First-principles data

P63/mmc NiSb(10-11) on I-42m Ag2ZnSnS4(110) / r²SCAN+rVV10 with HSE06 band edges (remark: this method failed a lab check: a barrier's change between two metals on one substrate) / electron barrier: 0.588 eV / hole barrier: 0.737 eV
trigonal Te (101̄0)/tetragonal Dy₂O₂Te (103) / r²SCAN+rVV10 with HSE06 band edges (remark: 4f levels left out) / valence offset (film less substrate): 0.302 eV / conduction offset (film less substrate): -0.954 eV
antimonene/WSTe van der Waals heterostructure / HSE06 with r²SCAN's spin-orbit shift / calculated lower sheet's gap: 1.65 eV / calculated upper sheet's gap: 1.47 eV
CF/WTe₂ van der Waals heterostructure / r²SCAN+rVV10 with HSE06 band edges / electron barrier from the lower sheet into the upper: -0.429 eV
A15 Cr₃Si (100)/face-centered cubic Au (100) interface / r²SCAN+rVV10 / work of separation: 3.14 J/m² / shortest distance across: 2.50 Å / contact potential: -1.03 eV
P63/mmc Tl(0001) on P-3m1 La2O2Se(0001) / r²SCAN+rVV10 (remark: this method failed a lab check: work of separation) / work of separation: 0.511 J/m²
junction between GaSb and In₀.₃₇₅Ga₀.₆₂₅As₀.₅₆₂₅Sb₀.₄₃₇₅ on GaSb(001) / HSE06 with spin–orbit coupling / electron barrier from the first layer into the second: -0.553 eV / hole barrier from the first layer into the second: 0.181 eV / calculated first layer's gap: 0.589 eV / calculated second layer's gap: 0.216 eV
orthorhombic FeP₂ (101)/rhombohedral NaInSe₂ (101̄4) / r²SCAN+rVV10 with HSE06 band edges / valence offset (film less substrate): 0.458 eV / conduction offset (film less substrate): 0.291 eV
cubic MgAg (100)/cubic PbSe (100) contact / r²SCAN+rVV10 with HSE06 band edges (remark: this method failed a lab check: a barrier's change between two metals on one substrate) / hole barrier: 0.587 eV
F-43m BAs(110) on Fd-3m Si(110), fit 2 / r²SCAN+rVV10 / work of separation: 2.28 J/m² / shortest distance across: 2.00 Å / interface dipole: 0.467 eV
R-3m Ba3P2O8(0001) on P42/mnm SnO2(101) / r²SCAN+rVV10 / work of separation: 0.480 J/m² / shortest distance across: 2.91 Å / interface dipole: -1.24 eV
hexagonal WS₂ (0001)/monoclinic La₂Si₂O₇ (011) interface / r²SCAN+rVV10 / work of separation: 0.341 J/m² / shortest distance across: 3.15 Å / interface dipole: 0.549 eV
tetragonal BaSrTi₂O₆ (110) [perovskite (100)]/tetragonal Pb₂ZrTiO₆ (110) [perovskite (100)] / r²SCAN+rVV10 with HSE06 band edges / valence offset (film less substrate): -0.602 eV
C49 ZrSi₂ (010)/cubic BaF₂ (111) interface / r²SCAN+rVV10 / shortest distance across: 2.13 Å / interface dipole: 2.17 eV
cubic TaC (100)/cubic HfC (100) interface, lattice match 2 / r²SCAN+rVV10 / work of separation: 1.84 J/m² / shortest distance across: 1.42 Å / contact potential: -0.216 eV
Y2Fe2C3 (C2/m) / r²SCAN / formation energy: -0.23 eV per atom